Crystal & System & Method & Remark & Result \\
\hline
substitutional Al on a Mo site at the tetragonal MoSi$_2$(110)/bcc Ta(110) coincidence interface & area per solute 1.06 nm², surface cell ratio 3:7, relative rotation 24.7°, residual Ta strain 1.4% / -3.1% & RPBE & not checked against measurements; an idealized interface, with no sites tried inside the Ta & segregation energy from a substitutional site in bulk MoSi2 (negative if bound) (most stable site) -1.74 eV \\
S substituting for Si at the coincidence interface of tetragonal MoSi2(110) with TiN(001) & one solute atom per 1.06 nm², matched at 6:12 surface cells, rotated by 1.7°, TiN strained by 2.7% and -3.8% & PBEsol & not checked against measurements; an idealized interface, with no sites tried inside the TiN & segregation energy from a substitutional site in bulk MoSi2 (negative if bound) (most stable site) -1.38 eV \\
Cu substituting for Si at the coincidence interface of tetragonal MoSi$_2$(110) with Ti(0001) & area per solute 0.71 nm², surface cell ratio 4:9, relative rotation 0.1°, residual Ti strain 2.8% / 2.5% & RPBE & not checked against measurements; an idealized interface, with no sites tried inside the Ti; a lower structure may exist; a lower, rearranged form isn't counted & segregation energy from a substitutional site in bulk MoSi2 (negative if bound) (most stable site) 0.07 eV \\
Sb substituting for Si at the (114)[1-10] symmetric tilt grain boundary in C11b MoSi2 & substituting for Si 3.5 Å from the boundary plane, one solute atom per 0.81 nm² & r2SCAN & not checked against measurements & segregation energy from a substitutional site in bulk MoSi2 (negative if bound) -0.05 eV \\